compound  method  remark  distance from the Ga atom to its nearest neighbour, Mo (charge -1) [Å]  Bader charge of the Ga atom (charge -1) [e]
Ga-for-Te substitution in a freestanding 2H-phase MoTe₂ monolayer  HSE  such sites, shapes and spins missed their lab check  2.53  0.20